First-principles data

Crystal, Case, Theory, Remark, Result
"hydroxylated monoclinic HfO2(001), with 7.6 bridging OH per nm²", "N atom (in C8H25N4Sn; bonded to H, 2 C and Sn; donating an H bond to O) of reacted Sn(NMe2)4 (turned into C8H25N4Sn (with H from the slab, on Hf and O)), coverage 0.95 per nm²", r²SCAN ΔSCF on r²SCAN+rVV10 geometries, not checked against measurements; other products may be lower, "ΔEB(N 1s) vs. gas-phase Sn[N(CH3)2]4 (N bonded to 2 C and Sn) 1.53 eV; initial-state term of the nitrogen 1s core-level shift (CLS), taking nitrogen bonded to 2 C and Sn in an isolated Sn[N(CH₃)₂]₄ molecule as zero 2.33 eV; screening contribution to the N 1s binding-energy shift relative to N bonded to 2 C and Sn in tetrakis(dimethylamido)tin vapour -0.80 eV"
β-Si3N4 (0001) with surface densities of 6.0 nm⁻² for NH2 and 6.0 nm⁻² for NH, "N atom (in C6H20N4Ta; bonded to 2 C and Ta; one of 3 alike) of the adsorbed product of the step N-Ta(NMe2)4* + NH3 → N-Ta(NH2)(NMe2)3* + HNMe2 (earlier: Ta(NMe2)5 binds at N-H and loses NMe2 as HNMe2), coverage = 0.67/nm2", HSE06 ΔSCF on r²SCAN+rVV10 geometries, not checked against measurements; the product may have lower forms, "N 1s core-level shift referenced to N with 2 C neighbours and one Ta neighbour in Ta(NMe2)5 vapour, averaged over 5 such atoms -0.94 eV"